{"compound": "Ba2ScFeO6", "space_group": "P4/mmm", "system": "P4/mmm order with 67% unlike pairs", "method": "TASK", "magnetization M [μB per atom]": 0.35}
{"compound": "Mn3GeTe4", "space_group": "I-42m", "method": "r²SCAN+rVV10", "remark": "not the ground state", "magnetization M [μB per atom]": 1.87}
{"compound": "Fe3CoPtNi7", "space_group": "Pmmm", "method": "HSE06", "magnetization M [μB per atom]": 1.50}
{"compound": "C4H12F2CuN20", "space_group": "P4nc", "method": "PBEsol+SOC", "magnetization M [μB per atom]": 0.03}
{"compound": "Fe3Co5Pd2", "space_group": "P3m1", "method": "TPSS", "magnetization M [μB per atom]": 1.71}
{"compound": "ReTe2Cl12", "space_group": "P-1", "system": "-1.2% uniaxial strain along [001]", "method": "LDA", "magnetization M [μB per atom]": 0.20}
{"compound": "Na2IrF6", "space_group": "P-31m", "system": "under an applied pressure of 5 GPa", "method": "r²SCAN", "magnetization M [μB per atom]": 0.11}
{"compound": "C5H13Cl3N2Mn", "space_group": "P2_1", "method": "DD-r²SCANH", "magnetization M [μB per atom]": 0.21}